When one impact of a neutral 25 eV Ar atom on initially clean W(110) carrying 14.2 F per square nanometre (impinging along the normal 0.1 Å from the top atom (F), path 0.08 Å from F raised 1.6 Å above the top and 1.37 Å from W at the top, 0 K substrate, depth positive below the host's top atom, negative above) is calculated with r2SCAN molecular dynamics (remark: one trajectory, not a mean), the kinetic energy of the projectile (at 79.3 fs) is 1.13 eV, the kinetic energy of the projectile (at 106.2 fs) is 1.34 eV, the kinetic energy of the projectile (at 132.3 fs) is 1.37 eV and the kinetic energy of the projectile (at 158.2 fs) is 1.40 eV.
We ran RPBE on Cl substituting for Ti at the coincidence interface of C54 TiSi2(001) with N-terminated wurtzite AlN(000-1) (one solute atom per 0.79 nm², matched at 4:9 surface cells, rotated by 0.1°, AlN strained by 2.5% and 1.9%, with a the shortest axis and c the longest) (remark: not checked against measurements; an idealized interface, with no sites tried inside the AlN; the solute relaxes over 1 Å off that site) and found that its segregation energy from a substitutional site in bulk TiSi2 (negative if bound) (most stable site) is -2.90 eV.